Formula; Symmetry; Case; Functional; Theoretical band gap [eV]; lab value
cadmium hafnate; C2/m, #12; -; PBEsol; 2.40; -
Pb2AsTaO6; Amm2; -1% uniaxial strain along [001]; HSE06@PBE; 1.34; -
MgSnO₂; P4mm, #99; -; PBE0@PBE; 3.17; -
anatase-type stannic oxide; -; uniaxial strain ε = -2% along [110]; HSE06@PBE; 3.27; SnO2 (P42/mnm): band gap = 3.7 eV (n-type)